Calculated properties

compound; space group; case; theory; WF [eV]
CuHgTe2(103) surface; I-42d, #122; -; r²SCAN+rVV10; 5.17
YbSi3(301) surface; I4/mmm, #139; -; r²SCAN; 3.77
Mo7Cr; R-3m; (12-32) surface; r²SCAN; 4.02
Ti6C3O2(10-1) surface; C2/m, #12; -; r²SCAN; 3.17
Sc2BC2(110) surface; I4/mmm, #139; -; r²SCAN+rVV10; 3.28
NiV9O15(01-2) surface; P-1, #2; -; r²SCAN; 3.93
ScPt2Si(132) surface; Cmcm, #63; -; r²SCAN; 4.11
Ti9O2N4(11-26) surface; P-3c1, #165; -; r²SCAN; 3.06
BiSc3Te2(010) surface; Cmcm, #63; -; r²SCAN+rVV10; 4.05
Rh5CdGa4(111) surface; P4/mmm, #123; -; r²SCAN; 4.67
CaScSb(001) surface; P4/nmm, #129; -; r²SCAN+rVV10; 2.32
Mg2Ni3Si; R-3m; (01-15) surface, no spin; r²SCAN; 4.13
Ho2C2Se; C2/c; (31-1) surface; r²SCAN; 2.98
Zr3CN2; P-3m1; (10-12) surface; r²SCAN; 2.48
Cu2MnSn(211) surface; Fm-3m, #225; -; r²SCAN; 4.32
Ho2Au2In(211) surface; P4/mbm, #127; -; r²SCAN; 3.61
TaFePt2; I4/mmm; (001) surface; r²SCAN; 4.42
NiCuZn2(101) surface; P4/mmm, #123; spin-restricted; r²SCAN; 4.52
FeVTe2; P-3m1; (01-11) surface; r²SCAN; 4.59
PmBi2(101) surface; Pnma, #62; -; r²SCAN; 4.11
Zr3Al4C6; R-3m; (0001) surface; r²SCAN; 4.28
Mo2NiB2(121) surface; Immm, #71; spin-restricted; PBEsol; 4.63
Lu3Tl; P63/mmc; (30-31) surface; r²SCAN; 3.57
Sn5S6(001) surface; C2/m, #12; -; r²SCAN+rVV10; 4.38
ThBi(110) surface; Pm-3m, #221; -; r²SCAN; 3.58
Ta6MnAl6(02-21) surface; R-3m, #166; -; r²SCAN; 4.19
L12 Ni3Pt(211) surface; Pm-3m, #221; -; r²SCAN; 4.69
SrAuAs; P63/mmc; (10-13) surface; r²SCAN; 2.80
PrPt5(11-20) surface; P6/mmm, #191; -; r²SCAN; 4.58
LiSr8; I4/mmm; (301) surface; r²SCAN; 2.60
Ti3ON; C2/m; (131) surface; r²SCAN; 2.93
Ti5NbIr6(121) surface; Immm, #71; -; r²SCAN; 4.02